Calculated properties

Crystal, Symmetry, Case, Functional, Remark, Result
gaseous ZrCl4(SMe2), -, name: tetrachloro(dimethyl sulfide)zirconium, binary-encounter-Bethe (BEB) theory on Hartree-Fock orbitals with an ωB97M-V threshold, not checked against measurements; Hartree-Fock's electronic state may differ from DFT's, peak electron-impact TICS 24.3 Å²; incident electron energy at maximum ionization cross section 72 eV
reaction RhO(hfac)* → Rh(hfac)* + O* on Rh(211), -, hfac: hexafluoroacetylacetonate, RPBE//rev-vdW-DF2, "the barrier may be far too high, as the path may not begin at the reactant's lowest pose; no saddle was found on the path", E_max(proposed path) − E(adsorbed reactant) 0.40 eV
H transfer from adsorbed CHCHCHCHCH to the Ni/Si-terminated NiSi(010) surface (unit cell with b < a < c) to give CHCHCHCCH* and H*, -, -, RPBE//rev-vdW-DF2, not checked against measurements; the surface itself rearranges, ΔEr (each adsorbed species calculated separately) 0.02 eV
Si vacancy near the interface of pseudomorphic Si0.5Ge0.5 on Si(001), -, "2.0 Å into the Si from interface 1, at a site bonded to 4 Si", HISS, one site in one model; a nearby site is lower; a lower state of another sort isn't counted; the same calculation in HSE06 missed its lab check, "effective electron correlation energy, U_eff, of the defect in charge state +1 0.32 eV; effective electron correlation energy, U_eff, of the defect in charge state 0 0.41 eV; effective electron correlation energy, U_eff, of the defect in charge state -1 0.15 eV"
α-quartz silica, "P3_221, No. 154", "C–Li complex (C_{Si}–Li_{i}), charge -1, atom: Li with 3 O at 1.74 to 2.32 Å, part of the defect", r²SCAN ΔSCF, "such values missed their lab check, which had only other elements", "Li 1s BE shift referenced to the Li_i defect with charge +1 -4.29 eV; initial-state component of the Li 1s XPS chemical shift, referenced to the lithium interstitial in the +1 charge state -4.31 eV; final-state contribution to the Li 1s core-level shift relative to interstitial Li in charge state +1 0.02 eV"
lone calcium atom on a free-standing one-layer 1H-WSe2 membrane with one vacant Se column (two Se atoms missing), -, at the transition state for passing through, r²SCAN+rVV10, -, E_def of the sheet 4.70 eV
scandium trialuminide (Al3Sc), "Pm-3m, No. 221", C hopping between interstitial positions, PBEsol on rescaled r²SCAN geometries, not checked against measurements, "Em (3D diffusion, without ZPE) 1.90 eV; ZPE-corrected 3D migration barrier (ZPE from r2SCAN) 1.87 eV"
the gas-phase oxidative addition CoCp(CO) + SiH4 → CoH(SiH3)Cp(CO), -, -, PW6B95-D3(BJ)//ωB97X-D3(BJ), the same calculation in ωB97M-V missed its lab check on transition metals' reaction enthalpies, ΔH_rxn at 298 K -54.3 kJ/mol
AlMe2Cl adsorbed on bare monoclinic HfO2(001), -, "coverage 0.95 per nm², intact", rev-vdW-DF2//r²SCAN+rVV10, "not checked against measurements; the surface is metastable, as it has a lower form; a bond of the surface opens", adsorption energy relative to ½ [AlMe2Cl]2 -2.26 eV
bixbyite indium oxide, -, "O interstitial (O_{i}), charge -2", DFT (r2SCAN), -, Bader atomic charge at a single O site (distance to defect centre: 0.0 Å) -1.27 e; average partial charge from Bader analysis of 3 indium atoms 2.1 Å away from the defect center 1.96 e; Bader atomic charge at a single In site (distance to defect centre: 2.2 Å) 1.95 e; average partial charge from Bader analysis of 6 oxygen atoms 2.6 Å away from the defect center -1.28 e; average partial charge from Bader analysis of 3 oxygen atoms 3.5 Å away from the defect center -1.29 e; Bader atomic charge at a single O site (distance to defect centre: 3.9 Å) -1.29 e
cobalt disilicide (CoSi2), "Fm-3m, No. 225", "suspended 1.04 nm diameter [100]-oriented nanowire, 36 atoms per repeat, as Co12Si24", DFT (r2SCAN), "not checked against measurements; magnetic here, unlike the bulk, perhaps spuriously", energy per atom relative to the bulk crystal at 0 K 0.623 eV/atom; (E − E_bulk)/A at 0 K (A the nominal surface area) 2.07 J/m²
gaseous AlMe2Et⁻, -, "doublet, anion of: ethyldimethylaluminium", ωB97X-D3(BJ), the ion is at best metastable, charge on the Al atom from Hirshfeld population analysis (HPA) 0.07 e; Hirshfeld charge on each CH3 ligand -0.35 e; ethyl ligand charge (Hirshfeld) -0.36 e; unpaired spin population on aluminum from Hirshfeld analysis 0.76; spin population (Hirshfeld) of each Me ligand 0.08; Hirshfeld spin population on the ethyl ligand 0.08
WSi2, I4/mmm, "randomly placed interstitial N atoms, 5.8 per 100 lattice sites", LDA on PBEsol geometries, -, "g(EF), electronic density of states per atom at the Fermi level 0.15 states/(eV atom)"
t-ZrO2:Al (P42/nmc) with 18.8% Al on the cation sublattice and 4.69% charge-compensating V_O on the O sublattice, -, "stress-free, one quasi-random Zr26Al6O61 cell", hybrid DFT (HSE06), "not checked against measurements; the tetragonal cell is distorted, and is tetragonal only on average", mean optical dielectric constant 4.33
a-Al2O3 with an OH site density of 7.2 sites/nm², -, "reaction [C6H5S]* + Mo(CO)6 → [C6H5S]Mo(CO)5* + CO at a full inhibitor layer of benzenethiol (bound by PhSH + OH* → C6H5S* + H2O; 2.7 per nm²), 1.11 nm² cell", ωB97M-V//r²SCAN+rVV10, not checked against measurements; one patch of a glass that a learned potential made; the slab has a lower form, energy change of reaction from isolated reactants to adsorbed products -0.41 eV; net reaction energy with reactants and products at infinite separation -0.15 eV
reaction SiIN(CH3)2* → N(CH3)2* + SiI* on Si/Ti-terminated C54-TiSi2(131) (axes a < b < c), -, -, rev-vdW-DF2, "this method missed its lab check; a bond is so stretched that an adsorbate may be little more than its pieces; the barrier may be far too high, as the path may not begin at the reactant's lowest pose", activation barrier relative to the adsorbed reactant 1.79 eV